Computed values

| compound | space group | case | theory | remark | result |
|---|---|---|---|---|---|
| Ni4SiGeO8 | F-43m | - | r²SCAN | doubtful | total magnetic moment per atom 0.57 μB/atom |
| HfZrS3Te | No. 156 | V_S[0] center (site 1 of 3), 24-atom cell | PBE+D3(BJ) | - | average outward displacement of the defect's nearest neighbors 0.041 Å; maximum host-atom displacement 0.042 Å |